Within HSE06 + transition-state theory with r²SCAN prefactors, an O vacancy in amorphous InGaZnO4 (cooled at 270 K/ps) (168-atom sample no. 5) (remark: a learned potential made the glass; not checked against measurements; corrected for the glass's own relaxation; a lower path may be missing) is found to have a log10 of the defect's diffusivity in cm²/s (at 100 °C, Fermi level at the conduction band minimum, with trapping at charge 0) of -20.4, a log10 of the defect's diffusivity in cm²/s (at 200 °C, Fermi level at the conduction band minimum, with trapping at charge 0) of -16.4, a log10 of the defect's diffusivity in cm²/s (at 300 °C, Fermi level at the conduction band minimum, with trapping at charge 0) of -13.8 and a log10 of the defect's diffusivity in cm²/s (at 400 °C, Fermi level at the conduction band minimum, with trapping at charge 0) of -12.0.